First-principles data

compound	symmetry	system	method	average volume per atom [A^3/atom]
V7Mo2	C2/m, no. 12	+0.75% (100) biaxial strain	PET-MAD-S 1.6 (machine-learned potential)	14
Nb2RuCo3	R-3m, no. 166	+3% (0001) biaxial strain	PBEsol	13